Computed values

Calculations on the O_As–O_As center in zinc blende gallium(III) arsenide (charge state +2, C_2v symmetry) with HSE06 at r²SCAN's lattice yield an average distance between the other of the two defect O atoms and its 3 neighbouring Ga atoms in a supercell of 64 lattice sites sampled at a single k-point of 2.005 Å and a ⟨d(O–Ga)⟩ over 3 Ga neighbors of one of the two O in the defect (64-site cell, single k-point) of 2.005 Å.